compound & space group & functional & result \\
\hline
YAuTe2 & P-421m & r2SCAN+rVV10 & computed bandgap energy 0.45 eV \\
LiSc3Ru2 & P4/mmm & r2SCAN & real relative permittivity (n² − k²) at 633 nm -0.13; imaginary dielectric function ε2(633 nm) 16 \\
Ca3Pt2Zn3 & Pnma & r2SCAN & Ca 3d contribution to N(EF) in states per eV per Ca atom 0.35; Pt 5d contribution to N(EF) in states per eV per Pt atom 0.13; Zn 3d contribution to N(EF) in states per eV per Zn atom 0.005 \\
AgMg(SO4)2 & P-1 & r2SCAN & mean atomic volume 12.2 Å³/atom \\
RbNiScF6 & Imma & r2SCAN+U & average Bader volume of Rb 30.5 Å³; average Bader volume of Ni 8.7 Å³; average Bader volume of Sc 8.0 Å³; average Bader volume of F 15.7 Å³ \\
Mg5PtAu2 & Pbam & r2SCAN & average Bader volume of Mg 6.2 Å³; average Bader volume of Pt 39.0 Å³; average Bader volume of Au 36.6 Å³ \\
Fe3NiAl4 & P4/mmm & r2SCAN & unscreened Drude plasma frequency ħω_p 3.18 eV; minimum Drude plasma frequency over polarization directions 2.97 eV; first (lowest) plasmon energy 18.19 eV; localized surface plasmon resonance quality factor −ε1/ε2 at 633 nm 0.10; solar-weighted absorptance of an optically thick sample 43 %; T_lum (film thickness 10 nm) 27 % \\
HfTaMo & I4mm & r2SCAN & electric field gradient Vzz at Hf -11.4 ×10²¹ V/m²; Hf quadrupolar asymmetry parameter ηQ 0.00; Hf quadrupolar coupling magnitude 926 MHz; highest Hf NQR frequency 198 MHz; electric field gradient Vzz at Ta 11.2 ×10²¹ V/m²; Ta quadrupolar asymmetry parameter ηQ 0.00 \\
Mn3Co4Sb & I4/mmm & r2SCAN & computed band gap with SOC 0.00 eV \\
La2Zn4GaGe3 & P-4m2 & r2SCAN & position of the reflectivity dip 410 nm; dip reflectivity R_dip 55 % \\
CaMg3Br8 & R-3m & r2SCAN+rVV10 & Mg quadrupolar coupling magnitude 1.35 MHz; highest Mg NQR frequency 0.368 MHz \\
C13H8AuN3S2 & C2 & HSE06 & computed bandgap energy 3.09 eV \\